K3NaCuO2Br (space group No. 40) by a learned potential, harmonic, on a structure that the potential relaxed and DFT didn't -> MLIP-predicted lowest ω_opt(Γ) (< 0 if imaginary) 43 1/cm, ω_max(Γ) (MLIP, no LO-TO splitting) 622 1/cm, lowest phonon frequency at cell-doubling wavevectors from a machine-learning potential (negative if imaginary) -46 1/cm, imaginary soft-mode frequency from an ML potential (most negative value, 0 if none) -46 1/cm, highest phonon wavenumber calculated with a machine-learning force field 671 1/cm
AgHgGaSe3 (space group No. 20) by r²SCAN+D4 -> total magnetic moment per atom 0.00 μB/atom